Simulation summary

Task: estimate the r2SCAN result for Cd1 Mg1 Te6 Zn4 (P3m1).
Answer: directionally averaged hole effective mass (harmonic mean) 0.360 m₀

Q: What does TASK give for ordered Ba0.5Sr0.5AgSb (P-3m1)?
A: The directionally averaged hole effective mass (harmonic mean) is 0.110 m₀.

Task: estimate the r2SCAN+rVV10 result for Ag4 Te4 Ti1 (I-42m).
Answer: directionally averaged hole effective mass (harmonic mean) 0.744 m₀

Q: What does r2SCAN+rVV10 give for Be1 Hg2 S5 Se1 Zn3 (Cm) (remark: doubtful)?
A: The directionally averaged hole effective mass (harmonic mean) is 0.401 m₀.